| Compound | Symmetry | Theory | Result |
|---|---|---|---|
| B4Mg3O16V5 | P1 | r2SCAN+U | elastic shear modulus 75.5 GPa; elastic modulus (E) 196 GPa; Poisson's ratio σ 0.29; mass per unit volume 3.85 g cm⁻³; K 156 GPa; AU 0.61 |
| tungsten iron boride W2FeB2 | P4/mbm | DFT (r2SCAN) | total DOS at the Fermi energy calculated with SOC 0.35 per eV per atom; cohesive energy per atom with spin-orbit coupling (SOC) 6.80 eV atom⁻¹ |
| intermetallic Sc3NiRh2Sn3 | P-62m | DFT (r2SCAN) | 5s-projected electron count per Sn site in the occupied bands 1.4; EF-referenced center of mass of the occupied Sn 5s partial DOS -8.00 eV; 5p-projected electron count per Sn site in the occupied bands 3.0; EF-referenced center of mass of the occupied Sn 5p partial DOS -3.20 eV |
| CaAg2F5 | Pbcn | DFT (r2SCAN) | atomic volume 15.5 A^3/atom |